[optB88-vdW] Ge7Si5 (space group P3m1, no. 156), neutral germanium vacancy (V_Ge) (site 4 of 7), 48-atom cell, Ge-rich (remark: doubtful: it includes the strain energy of another functional's geometry): formation enthalpy = 1.99 eV